compound; space group; system; theory; remark; result
Sc3Al3N2O6; C2/m; Sn-on-Sc substitution (SnSc) (4-fold site), 1-in-6 replacement; DFT-PBEsol; doubtful; "net spin moment of the cell 0.125 μB; largest spin moment on one atom 0.018 μB"
In4P3As; Pmm2; neutral In vacancy (next to 4 P), 32-atom cell, from the pure elements; DFT-r2SCAN; -; formation energy 4.7 eV
NbVC; P3m1; -; r2SCAN+SOC; -; density of states within about 0.4 eV of the Fermi level 0.524 states/eV per atom
Hf4PtSe6Te4; P3m1; neutral Hf monovacancy (VHf) (site 4 of 4), supercell size: 45 atoms; HSE06+D3(BJ); -; density of states within about 0.4 eV of the Fermi level 0.094 states/eV per atom
PtCl2Br2; P-1; S substituting for Br, 1 in 14; DFT-PBEsol; -; "net spin moment of the cell 1 μB; largest spin moment on one atom 0.708 μB"
Mg3Y; Pm-3m; neutral Y antisite on the Mg site (YMg), Y-rich case, periodic cell with 32 atoms; DFT-HSE06; doubtful: it includes the strain energy of another functional's geometry; formation energy 0.1 eV
Ir8Rh; -; (100) slab, ~8 Å slab cut parallel to {110} of the cubic parent structure, with Co occupying the outermost Ir sites; LDA+SOC; -; work function 4.8 eV
Ti4TaRu3Cu2; Cm; neutral Cu monovacancy (VCu) (14-fold site), 30-site supercell, all Δμ = 0 relative to the elemental phases; DFT-HSE06; doubtful: it includes the strain energy of another functional's geometry; formation energy 1.0 eV
MoSi2-type Ti2Pd; I4/mmm; Sc substituting for Ti, 1 in 18; DFT-HSE06; -; substitution energy 0.2 eV
Y2BiSbO8; Cmmm; -; SevenNet-0 (machine-learned potential); -; bulk modulus 135 GPa
FeRh2Ge; I4/mmm; -; WC; doubtful: it includes the strain energy of another functional's geometry; formation energy -0.3 eV/atom
VCo3 (111); Pm-3m; 4.0 Å thin film; DFT-PBEsol; doubtful; work function 5.2 eV